With r2SCAN+rVV10, we obtain for SBr4 in Ama2 a formation energy per atom of -0.04 eV/atom.
Calculations on CsNa2Be6(BO3)5 in C2 with r2SCAN yield a CBM effective mass of 0.58 mₑ.
Calculations on KNb3O8 in Pmmn with r2SCAN yield an a-axis hole mass mh,a of 3.1 mₑ and a hole mass along the b-axis of 8.6 mₑ.
With r2SCAN, we obtain for GdB6 in Pm-3m an elastic tensor component C11 of 489 GPa, an elastic tensor component C12 of 23.9 GPa and an elastic tensor component C44 of 55.4 GPa. In experiments on it, the C11 is 467 GPa (single crystal, 200 K, ultrasonic), the C12 is 51 GPa (single crystal, 200 K, ultrasonic) and the C44 is 42 GPa (single crystal, 200 K, ultrasonic).
Calculations on V6AlSn in Pm-3 with r2SCAN yield a formation energy per atom of -0.15 eV/atom.
Calculations on SrCu2GeSi in I4mm with r2SCAN yield a minimum copper–silicon bond distance d_min of 2.41 Å, a minimum copper–germanium bond distance d_min of 2.48 Å and a minimum strontium–germanium bond distance d_min of 3.22 Å.
With r2SCAN, we obtain for Tl2PbNpF8 in I-4m2 a magnetization M of 0.25 Bohr magnetons per atom.
With HSE06, we obtain for Rb2VI4Br2 in C2/m a calculated Eg^dir of 1.09 eV.